Calculated properties

Formula; Space group; Case; Method; Magnetic moment per atom [μB/atom]
tetragonal Co2ThP2; P4/nmm; (100) surface plane, film 8.0 angstroms in thickness; GGA-PBEsol; 0.00